Simulation summary

r²SCAN+rVV10 with HSE06 band edges predicts that a trigonal Co2AlSi2(11-20) contact to tetragonal ZnGeP2(110) (remark: this method failed a lab check: a barrier's change between two metals on one substrate) has an E_c − E_F at the interface of 1.05 eV and an E_F − E_v at the interface of 0.817 eV. r²SCAN+rVV10 with HSE06 band edges gives a hexagonal Mg(0001) contact to rhombohedral NaErS2(10-14) (remark: this method failed a lab check: a barrier's change between two metals on one substrate; 4f levels left out) an E_c − E_F at the interface of 0.542 eV and an E_F − E_v at the interface of 2.60 eV.